| compound | space group | case | method | average volume per atom [A^3/atom] |
|---|---|---|---|---|
| Pt4SiGe3 | Pm | - | GGA-PBE | 16.6 |
| BiFe2AlO6 | R3 | under biaxial strain of -1.6% in the (0001) plane | PET-OMat-S (machine-learned potential) | 11.2 |